Computed values

crystal & space group & method & heat of formation [eV per atom] \\
\hline
K₂Mn₃H₄P₄O₁₂ & R3̄m & r2SCAN+U & -2.0 \\
HgCuPbO₄ & Imma & DFT (r2SCAN) & -0.7 \\
NbPd8Zn2 & C2/m & DFT (r2SCAN) & -0.4 \\
NiNTe & P2₁/c & r2SCAN+rVV10 & -0.1 \\